DFT results

At the HSE06 hybrid DFT level, As at the S position (next to 2 Cd and 2 Zn) in ordered Cd0.25Zn0.75S (P-4m2) (12.5% As substitution) shows a calculated energy gap between occupied and unoccupied states of 0.000 eV. At the r²SCAN-L level, La3ScO6 (lanthanum scandium oxide) (R3) (remark: doubtful: the cell isn't fully relaxed) shows an atomic volume of 16 Å3/atom. According to r2SCAN meta-GGA, Se at the As position in K2SiAs2 (Ibam) (1 of 12 replaced) has a substitutional energy of -0.1 eV. According to optB88-vdW, MgLaPt (P4/nmm) has an electronic DOS in a window of about ±0.4 eV centered on the Fermi energy of 0.705 states/eV per atom.